Computed values

crystal; space group; functional; result
Ir2ZnSi; Fm-3m, #225; r2SCAN; "wavelength of the reflectance dip 460 nm; reflectance at the dip minimum 43 %"
Pd3Zn; Pmmn, #59; r2SCAN; "distance between nearest palladium atoms 2.71 Å; NN Pd–Zn separation 2.72 Å"
chalcopyrite MgGeSb2; -; r2SCAN+rVV10; "energy above the hull (EAH) 94 meV per atom; cohesive energy of the solid 2.98 eV/atom; calculated density 4.55 g cm⁻³; E_form (SOC) -0.112 eV/atom"
K3Pu2ZrTe6; C2/m, #12; r2SCAN+rVV10; cell volume per atom 35.0 Å3/atom
LaIrPdP2; P4/nmm, #129; r2SCAN; bulk modulus B_0 157 GPa
YPdPb; P-62m, #189; r2SCAN; "intensity reflection coefficient at 450 nm 49 %; intensity reflection coefficient at 550 nm 46 %; intensity reflection coefficient at 633 nm 58 %; intensity reflection coefficient at 650 nm 60 %"
ScMgAu6; C2/m, #12; r2SCAN; calculated band gap 0.00 eV
Ag3Mg(AsO4)2; P1, #1; r2SCAN shifted to the HSE06 gap; "n (λ = 589 nm, E at 36° to c) 1.26; n(589 nm) at 31° from the b axis 1.62; refractive index at 589 nm for light polarized at 20° to a 1.97"
Sr2MnPd3Sb4; P-4m2, #115; r2SCAN; bulk modulus B_0 75 GPa
Ta8Fe; I4/mmm, #139; r2SCAN; "tantalum 5d occupation number per atom 4.0; band center ε_5d − E_F of occupied Ta states -1.88 eV; iron 3d occupation number per atom 6.8; band center ε_3d − E_F of occupied Fe states -1.96 eV"
Mn2TaGa; P4/mmm, #123; r2SCAN; density of states at the Fermi energy including spin-orbit interaction 0.50 per eV per atom
Zr2CrB6; P6/mmm, #191; r2SCAN; "absorptive part of the interband relative permittivity at 0.5 eV 62; absorptive part of the interband relative permittivity at 0.75 eV 43; absorptive part of the interband relative permittivity at 1 eV 34; absorptive part of the interband relative permittivity at 1.25 eV 24; absorptive part of the interband relative permittivity at 1.5 eV 19; absorptive part of the interband relative permittivity at 2 eV 16"
FeSeS; Pmn21, #31; r2SCAN; E_f -0.39 eV/atom
HfHSeI; R3m; r2SCAN+rVV10; centre of gravity of the occupied I 5p states with respect to the top of the valence band -3.28 eV
Rb8I3BrCl4; R-3m; r2SCAN+rVV10; "m_n* parallel to the (001) plane 0.41 m_e; electron effective mass along c 0.38 m_e"
Rb3K2InI6; C2/m; r2SCAN+rVV10; "energy above the hull (EAH) 16 meV per atom; cohesive energy of the solid 2.80 eV/atom; calculated density 3.68 g cm⁻³; E_form (SOC) -1.476 eV/atom"